Calculated properties

- RbNaCd2Bi2 (space group P4mm): PBEsol isotropic shear modulus μ (Hill approximation) 7.18 GPa, Young's modulus (Voigt–Reuss–Hill average) 18.89 GPa, elastic constant C11 42.62 GPa, elastic constant C12 13.92 GPa, elastic constant C13 10.75 GPa, elastic constant C33 16.24 GPa
- IrPd2Te6 (space group P-31m): MACE-MPA-0 (machine-learned potential) isotropic shear modulus μ (Hill approximation) 18.37 GPa, Young's modulus (Voigt–Reuss–Hill average) 48.48 GPa, elastic constant C11 98.92 GPa, elastic constant C12 47.71 GPa, elastic constant C13 27.46 GPa, elastic constant C33 44.36 GPa
- BaRhPdBi2 (space group P21/m, #11): SevenNet-0 (machine-learned potential) isotropic shear modulus μ (Hill approximation) 16.52 GPa, Young's modulus (Voigt–Reuss–Hill average) 46.00 GPa, polycrystalline Poisson's ratio ν (Hill average) 0.392, longitudinal sound velocity vl (polycrystalline) 3.114 km/s, polycrystalline shear wave velocity 1.311 km/s, Debye characteristic temperature from elastic data 148.2 K
- chalcopyrite CdSnP2: r2SCAN isotropic shear modulus μ (Hill approximation) 31.77 GPa, Young's modulus (Voigt–Reuss–Hill average) 82.02 GPa, elastic constant C11 93.03 GPa, elastic constant C12 50.99 GPa, elastic constant C13 52.26 GPa, elastic constant C33 90.94 GPa
- SnSi3C (space group R3m, #160): PET-OMat-S (machine-learned potential) isotropic shear modulus μ (Hill approximation) 42.09 GPa, Young's modulus (Voigt–Reuss–Hill average) 108.1 GPa, elastic constant C11 128.1 GPa, elastic constant C12 44.01 GPa, elastic constant C13 58.46 GPa, elastic constant C33 194.1 GPa
- ZrV2B2 (space group I4/mmm, #139): PET-OMat-S (machine-learned potential) isotropic shear modulus μ (Hill approximation) 124.2 GPa, Young's modulus (Voigt–Reuss–Hill average) 311.7 GPa, elastic constant C11 305.6 GPa, elastic constant C12 192.6 GPa, elastic constant C13 117.0 GPa, elastic constant C33 446.0 GPa
- AlInB4SbAs5 (space group Cm): PET-OMAD-S (machine-learned potential) isotropic shear modulus μ (Hill approximation) 54.55 GPa, Young's modulus (Voigt–Reuss–Hill average) 136.5 GPa, maximum phonon frequency at Γ (simulation cell) 643.6 1/cm, polycrystalline Poisson's ratio ν (Hill average) 0.252, Vickers hardness predicted by an empirical model 8.238 GPa, longitudinal sound velocity vl (polycrystalline) 5.548 km/s
- AlIn3N4 (space group Pm-3m): HSE06 isotropic shear modulus μ (Hill approximation) 125.9 GPa, Young's modulus (Voigt–Reuss–Hill average) 314.3 GPa, polycrystalline Poisson's ratio ν (Hill average) 0.248, longitudinal sound velocity vl (polycrystalline) 7.016 km/s, polycrystalline shear wave velocity 4.060 km/s, Debye characteristic temperature from elastic data 592.4 K